Computed values

[HSE06] near-interface oxygen vacancy in a-HfO2/a-InGaZnO4, 2.4 Å from interface 1 in a-InGaZnO4, coordinated by 1 Ga, 2 In and 1 Zn (remark: one site in one model; one charge is only metastable; the glass itself may hold the carrier; includes a wider rearrangement of the stack; not converged with the cell's size; a lower structure may be missing; this method missed its lab check): ε(+2/0) − E_VBM, a-HfO2 = 2.73 eV, energy from the +2/0 transition level up to the amorphous HfO2 CBM = 2.82 eV
[HSE06+D3(BJ)] O(Hf)2 dangling-bond defect near the a-HfO2/ML-MoS2 interface, 1.2 Å from interface 1 on the amorphous HfO2 side (remark: one site in one model; a metastable level; the glass itself may hold the carrier; this method missed its lab check): ε(0/-1) − E_VBM, a-HfO2 = 0.89 eV, energy from the 0/-1 transition level up to the amorphous HfO2 CBM = 4.67 eV
[HISS] interstitial H near the interface of amorphous HfO2 on amorphous SiO2, 5.5 Å into the amorphous HfO2 from interface 2, bonded to 1 O at charge +2, bonded to 3 Hf at charge -1 (remark: one site in one model; the same calculation in HSE06 missed its lab check): ε(+1/-1) − E_VBM, a-HfO2 = 4.61 eV
[r²SCAN] near-interface oxygen vacancy in a-HfO2/a-Al2O3, d = 1.9 Å from interface 2 into a-Al2O3, first shell 3 Al / 1 Hf (remark: one site in one model; a nearby site is lower; a lower state of another sort isn't counted; not converged with the cell's size; a lower structure may be missing; the same calculation in HSE06 missed its lab check): ε(+2/0) − E_VBM, a-HfO2 = 3.02 eV